DFT results

* Zr$_{3}$Sc$_{3}$Ru$_{2}$Pd$_{4}$ in I4/mmm: TM formation energy per atom -0.68 eV per atom
* OsPdSb in F$\bar{4}$3m: RPA@r2SCAN formation energy per atom 0.32 eV per atom
* MgHg$_{2}$Zn$_{3}$O$_{6}$ in P3m1: optPBE-vdW formation energy per atom -1.33 eV per atom
* V$_{3}$Re$_{5}$ in P4/mmm: r2SCAN meta-GGA formation energy per atom -0.29 eV per atom
* Mg$_{4}$HfSnO$_{8}$ in F$\bar{4}$3m: DFT (PBEsol) formation energy per atom -2.67 eV per atom
* Ag2Au2Al in C2/m: optPBE-vdW (remark: doubtful: it relaxed to a cell whose proportions differ from the given one's by over 8%) formation energy per atom -0.16 eV per atom
* Hf$_{4}$N$_{4}$At$_{3}$Br in Fmm2: optB88-vdW (remark: doubtful: it includes the strain energy of another functional's geometry) formation energy per atom -1.78 eV per atom
* TaIrCo4 in F-43m: r2SCAN+rVV10 formation energy per atom -0.22 eV per atom
* Pb$_{2}$TeBrCl in C2/m: rVV10 formation energy per atom -0.89 eV per atom
* Ag$_{2}$CuAsTe$_{4}$ in I$\bar{4}$: DFT (PBEsol) formation energy per atom 0.04 eV per atom
* HfGeO$_{4}$ (hafnium germanate) in P2$_{1}$2$_{1}$2: DFT (PBEsol) formation energy per atom -2.55 eV per atom
* Hf$_{3}$TiIn in Imm2: r2SCAN meta-GGA formation energy per atom -0.10 eV per atom
* ordered Ga$_{0.5}$Al$_{1.5}$NBi in Cmm2: DFT-LDA formation energy per atom -0.39 eV per atom
* Ba$_{2}$MgCl$_{6}$ in P$\bar{6}$2m: DFT (PBEsol) formation energy per atom -2.29 eV per atom
* InSnTe$_{3}$ in P$\bar{3}$1m: optPBE-vdW formation energy per atom -0.18 eV per atom
* VRe in Pm-3m: LAK formation energy per atom -0.50 eV per atom
* LaTaNi$_{2}$Ge$_{2}$ in P$\bar{3}$m1: MS0 formation energy per atom -0.64 eV per atom
* ordered CdPbP$_{1.5}$Sb$_{0.5}$ in C2: r2SCAN+rVV10 formation energy per atom 0.06 eV per atom
* SrSiN$_{2}$ in I$\bar{4}$2d: DFT-LDA formation energy per atom -1.54 eV per atom
* B$_{5}$N$_{3}$As$_{2}$ in Amm2: DFT (PBEsol) formation energy per atom -0.33 eV per atom
* Zr$_{2}$AgIn in Cmmm: revTPSS formation energy per atom -0.23 eV per atom
* Rh$_{3}$AuAl$_{4}$ in P4/mmm: r2SCAN meta-GGA formation energy per atom -0.94 eV per atom
* Pd$_{3}$CuAg$_{2}$ in P$\bar{3}$m1: RPA@r2SCAN formation energy per atom -0.04 eV per atom
* Ca$_{2}$SnTe$_{3}$ in Immm: DFT (PBEsol) formation energy per atom -1.18 eV per atom